First-principles data

* ordered Sn0.5Ge0.5Se2 in P2_1/m, freestanding sheet, 2-layer: LDA CBM depth below vacuum 5.67 eV
* Ta2Si in I4/mcm, substitutional Be on the Si site, 1 in every 8 substituted: r2SCAN cell parameter a 6.155 Å, c-axis length 5.022 Å, average of the 10 shortest interatomic distances from the doping site 2.562 Å, ΔV_atom/V_atom -0.961 %
* BaAu2(100) in I4_1/amd, 8.9 Å slab: HSE12 workfunction 2.99 eV
* Ni10HgAu in C2/m: HSE06 (remark: doubtful: the cell isn't fully relaxed) ΔE_f -0.05 eV per atom
* Ta2MoCo9 in P-3m1: PBEsol c33 542.2 GPa, c44 144.1 GPa, Poisson's ratio (Voigt–Reuss–Hill average) 0.260, isotropic aggregate V_P 6.422 km s⁻¹, polycrystalline transverse sound velocity 3.658 km s⁻¹, Debye temperature derived from elastic moduli 537.8 K
* Li2MgSi in F-43m: HSE06 calculated largest energy gap near the Fermi level 0.447 eV, calculated HOMO-LUMO gap 0.447 eV
* YSc2InN4 in P2/m: HSE06 calculated largest energy gap near the Fermi level 1.868 eV, calculated HOMO-LUMO gap 1.868 eV
* VP4, thin (001)-oriented layer, ≈8 Å thick, P → As substitution at the outermost P sites: r2SCAN workfunction 5.06 eV
* Ta2CuAl5 in P4/mmm: HSE06 electronic density of states near the Fermi level (within about 0.4 eV) 0.368 states/eV per atom
* ordered Mg0.25Cd0.75S0.25Se0.75 in Cm: PBEsol average electron effective mass 0.11 m₀
* MgAuP(11-20) in P3m1, 10.3 Å slab: HISS+SOC (remark: doubtful: this k-mesh is coarse for a metal) CBM depth below vacuum 4.71 eV
* Ag2InGaSe2Te2 in C2, (100) surface, 15.6 Å film: r2SCAN surface energy 0.55 J/m^2
* LaAlGe in P6_3/mmc, substitutional Hf on the La site (site 1 of 2), 1 in every 12 substituted: rVV10 electronic density of states near the Fermi level (within about 0.4 eV) 0.419 states/eV per atom
* LaZnPO(101) in P4/nmm, 7.3 Å slab: HSE06 CBM depth below vacuum 1.29 eV
* Sc3FeIn3Ge2(10-10) in P-62m, 12.2 Å slab: PET-OMat-S (machine-learned potential) surface energy 0.91 J/m^2
* Ca5Hg3 in Fmmm: r2SCAN cell parameter a 11.43 Å, unit cell dimension b 11.46 Å, c-axis length 15.01 Å
* Hf6RuIn2 in P-62m, substitutional Ga on the In site, 1 in every 6 substituted: PBEsol energy of substitution -0.61 eV
* Na2CdGeO4(100) in I-4, 10.3 Å slab: r2SCAN calculated E_g^dir 2.291 eV
* Ba2SeTe in R-3m, (11-20) surface, 4.8 Å film: HSE06 IP 4.83 eV
* NaFeH3(11-20) in P6_3/mmc, 5.0 Å slab: PBEsol+SOC electronic density of states near the Fermi level (within about 0.2 eV) 0.444 states/eV per atom, maximum atom-resolved spin moment 1.801 μB, magnitude of the largest atomic orbital magnetic moment 0.125 μB
* ordered Hf0.75Ti0.25SSe in Pm, freestanding sheet, 1 monolayer: LDA calculated energy band gap 0.27 eV
* SrPdTe in Fdd2: MACE-MPA-0 (machine-learned potential) cell volume per atom 28.2 Å^3/atom
* CsCl-type SmRh: PBEsol magnetic moment per atom 2.71 μ_B/atom
* Pt5Pd2Zn in Pbam, substitutional Fe on the Pd site, 1 in every 8 substituted: HSE06 electronic density of states near the Fermi level (within about 0.4 eV) 0.581 states/eV per atom, spin polarization near E_F -19.59 %, total spin magnetic moment of the cell 10.04 μB, maximum atom-resolved spin moment 3.812 μB